| Crystal | Space group | Case | Method | Remark | ⁶⁹Ga quadrupolar coupling constant C_Q [MHz] | Atomic spin population (Voronoi partitioning) [electrons] |
|---|---|---|---|---|---|---|
| wurtzite gallium mononitride | - | Cd-As pair (Cd_Ga–As_N), charge 0, spin 1/2, about Cs symmetry, nucleus: Ga with 4 N at 1.93 to 1.95 Å, 4.93 Å from the atom with the most spin, mean of 2 alike | r2SCAN on HSE06 geometries | - | -5.59 | 0.004 |
| beta-Ga2O3 | C2/m | Ca on Ga's site next to interstitial Ga, charge +1, spin 1/2, on the Ga site with 6 O at a mean 2.00 Å, about C1 symmetry, nucleus: Ga with 4 O at 1.82 to 2.12 Å and 1 Ga at 2.47 Å, part of the defect and with the most spin | PBEsol on HSE06 geometries | this charge is never the stable one | -20.6 | 0.218 |